DFT results

Within harmonic transition-state theory on rev-vdW-DF2, CH3OH* → CH3O* + H* on Rh(100) (remark: this method missed its lab check on barriers) is found to have a log10 of the forward rate coefficient in s⁻¹ at 200 °C of 9.4, a log10 of the forward rate coefficient in s⁻¹ at 300 °C of 9.9, a log10 of the forward rate coefficient in s⁻¹ at 400 °C of 10.3, a log10 of the reverse rate constant in s⁻¹ at 300 °C, per site at unit coverages of 6.3 and a log10 of the reactive sticking coefficient at 300 °C of -0.6.
Within DFT-HSE06, iridium incorporated on the gallium sublattice in beta-Ga2O3 (on the Ga site with 6 O neighbours at a mean 2.00 Å, net spin 2 μB at charge +2 and 1 μB at charge +1) is found to have a generalized coordinate change ΔQ, charge states +2/+1 of 1.38 amu^½ Å and a max. atomic displacement, +2/+1 of 0.08 angstrom.
Lu on Hf's site next to W on Hf's site in monoclinic HfO2 (P21/c) (charge +1) was studied in DFT-r2SCAN (remark: such values missed their lab check), where its O 1s initial-state CLS (binding-energy scale, perfect-crystal reference) of one atom at a distance of 1.2 Å from the defect centre equals 0.80 eV, its O 1s initial-state CLS (binding-energy scale, perfect-crystal reference) of one atom at a distance of 1.3 Å from the defect centre equals 1.27 eV, its O 1s initial-state CLS (binding-energy scale, perfect-crystal reference) of one atom at a distance of 2.4 Å from the defect centre equals 1.51 eV, its oxygen 1s initial-state core-level shift (CLS) in binding energy with respect to the pristine crystal, for the one atom with the lower value among 2 inequivalent types 2.6 Å from the center of the defect equals -0.20 eV, its initial-state O 1s core-level shift (CLS, binding-energy scale) from pristine bulk for one atom in the shell 2.6 Å from the defect center, higher in value of the shell's 2 site classes equals 0.38 eV and its O 1s initial-state CLS (binding-energy scale, perfect-crystal reference) of one atom at a distance of 2.7 Å from the defect centre equals 0.08 eV.
Within DFT-r2SCAN, a complex of a substitutional boron dopant and a substitutional platinum dopant in c-Si (net spin 1 μB at charge 0 and 0 μB at charge -1) is found to have a generalized coordinate change ΔQ, charge states 0/-1 of 1.17 amu^½ Å and a max. atomic displacement, 0/-1 of 0.06 angstrom.
Within B3LYP-D4/C-PCM, the transition state in the aqueous cleavage of the Ge-H bond of GeH2(GeH3)-H (a cluster model of germanium) by water (helped by NH3) (3 further explicit waters, etchant at 1 mol/L, direct path with no adduct; at this point: Ge-O forms, Ge-H breaks and H transfer) is found to have a Ge–H(leaving group) distance of 2.152 angstrom, a modulus of the imaginary frequency ω_i of 1139 cm-1, a bond-forming Ge–O distance of 1.919 angstrom and an angle θ between the incipient bond and the bond to the leaving group (LG) of 174 deg.
A neutral S atom on As's site in clean β2(2×4) reconstruction of GaAs(001) (2.55 nm² cell) was studied in RPBE//r2SCAN+rVV10 (remark: r2SCAN+rVV10 missed its lab check; the reference has a trapped carrier, so it depends on that one's depth), where its E_seg(L7→L1), negative for favourable segregation equals -0.22 eV, its segregation energy from the seventh atomic layer to the third atomic layer (a fourfold site) (negative if favourable) equals -0.36 eV and its energy change on moving the atom from the seventh to the fifth atomic layer, negative if favourable equals -0.22 eV.
Within DFT-HSE06, a complex of oxygen incorporated on the nitrogen sublattice and a boron vacancy in zinc-blende BN (charge +1, spin 3/2, about C3v symmetry, nucleus: B with 4 N at 1.56 to 1.57 Å, 3.81 Å from the atom with the most spin, mean of 3 alike) (remark: a state with opposed spins is lower; not HSE06's ground state; in a test radical the isotropic part was over 25% off the all-electron value) is found to have an isotropic component of the boron-11 hyperfine interaction of 0.71 MHz and an axial part b of the boron-11 hyperfine tensor (where A∥ = a + 2b) of 0.45 MHz.
Within DD-PBE0, a single F-for-O substitution in amorphous-phase InGaZnO4 (remark: a learned potential made the glass; not checked against measurements; some of the neutral vacancies are shallow in r2SCAN, and may ionise in a larger cell) is found to have a standard deviation over sites of the Fermi level, counted upwards from the conduction band minimum, at which the ion takes two electrons and parts into a neutral O vacancy and a distant ion (charge +1) of 0.23 eV.